Within r2SCAN meta-GGA, LaCoNiAs$_2$ (space group I-4m2) (-3% uniaxial strain along [001], other dimensions held) (remark: doubtful: it relaxed to a cell whose proportions differ from the given one's by over 8%) is found to have a lowest zone-centre optic mode frequency (negative when imaginary) of 108.8 cm^-1.